With B2GP-PLYP-D3(BJ)//ωB97X-D3(BJ), we obtain for the gas-phase dissociative ionization e⁻ + Al(iBu)2 → Al(iBu) + iBu⁺ (rearranged) + 2 e⁻ (remark: not checked against measurements) an Eth (thermochemical, 0 K) of 8.24 eV.
Calculations on the gas-phase reaction Mo(OMe)6 + NH3 → Mo(NH2)(OMe)5 + MeOH with transition-state theory on PBE0-D3(BJ) (remark: not checked against measurements; the barrier from the reactants' complex may be much higher) yield a log10 of the rate per molecule in s⁻¹ at a co-reactant partial pressure of 100 Pa and 200 °C of -8.1, a log10 of the rate per molecule in s⁻¹ at a co-reactant partial pressure of 100 Pa and 300 °C of -6.4 and a log10 of the rate per molecule in s⁻¹ at a co-reactant partial pressure of 100 Pa and 400 °C of -5.2.
Calculations on the coincidence interface of Al3Sc(111) with Ti(0001) (matched at 1:4 surface cells, rotated by 0°, Ti strained by -1.6% and -1.6%) with r2SCAN meta-GGA (remark: this method missed its lab check; an idealized interface) yield a Wad of 3.39 J/m^2.
With r²SCAN+rVV10, we obtain for the reaction Ni* + 2 Cl* + 2 H2O(g) → Ni vacancy + Ni(OH)2(g) + 2 HCl(g) at a top Ni atom (originally bonded to 5 Cl) on NiCl2(10-14) surface (1.44 nm² cell) (remark: this method missed its lab check on which materials etch) a total reaction energy per atom removed of 5.10 eV.
Calculations on C2_ads → 2 C_ads on Al3Sc(111) (Al/Sc-term.) with harmonic transition-state theory on optB88-vdW//rev-vdW-DF2 (remark: the same calculation in rev-vdW-DF2 missed its lab check on barriers; the surface itself rearranges) yield a log10(k1/s⁻¹), forward step, T = 200 °C of -0.3, a log10(k1/s⁻¹), forward step, T = 300 °C of 2.0 and a log10(k1/s⁻¹), forward step, T = 400 °C of 3.7.
With LAK + Boltzmann transport with a constant mean free path, we obtain for B20 AlPt in P213, cubic (r2SCAN structure) (remark: the same calculation in r2SCAN missed its lab check) an ordinary Hall coefficient R0 in the weak-field limit at 295 K (negative for electron-like carriers) of 15.3 ×10⁻¹⁰ m³/C.
Calculations on a Zn atom (bonded to 4 O at 1.91 to 2.05 Å) in amorphous 1:1:2 indium-gallium-zinc oxide (defect-free, quenched sample 5) with r²SCAN with semicore states (remark: such values missed their lab check; a learned potential made the glass; the sign means little, as η is near 1) yield a nuclear quadrupole coupling constant C_Q of ⁶⁷Zn of -10.2 MHz.
Calculations on gaseous Cr(CO)2⁻ (quartet, anion of: dicarbonylchromium) with PBE0-D3(BJ)//ωB97X-D3(BJ) (remark: the sextet is spin-contaminated, so the true gap may differ much; a ground state's spin is unsure) yield a quartet-to-sextet electronic energy change of -0.06 eV.
With DFT (PBEsol), we obtain for Sr-Hf co-doped wurtzite AlN with 4.17% Sr and 4.17% Hf on the cation sites (stress-free, one quasi-random Al44Sr2Hf2N48 cell) (remark: not checked against measurements) an a of 3.169 Å and a lattice constant c of 5.029 Å.
Calculations on the Ru(0001) slab with a single Al-for-Ru substitution at 2.1 Å depth with r²SCAN+rVV10 on rescaled rev-vdW-DF2 geometries (remark: the same calculation in rev-vdW-DF2 missed its lab check on pure metals) yield a substitutional formation energy E_form (Al supplied by solid aluminum, Ru removed to solid ruthenium) of -0.93 eV and an energy of segregation from the corresponding site 4.2 Å deep to this site (negative if favorable) of -0.28 eV.
Calculations on the gas-phase reaction Al(CH3CH(CH2)CH3)2(dmap) → Al(CH3CH(CH2)CH3)2 + dmap (dmap: 1-dimethylamino-2-propoxide) with CCSD(T)//PBE0-D3(BJ) (remark: not checked against measurements) yield a heat of reaction, ΔH, at 298 K of 593.3 kJ mol⁻¹.
With B3LYP-D4/C-PCM, we obtain for the third transition state of the Ge-O cleavage reaction in the aqueous etching of GeO2 by HBr (modeled with the Ge(OH)3-OGe(OH)3 cluster) (3 further explicit waters, etchant at 1 mol/L, its parts already together, associative path; at this point: Ge-O breaks) a Ge–O_LG distance (LG: leaving group) of 2.362 Å and an imaginary frequency magnitude of 77 1/cm.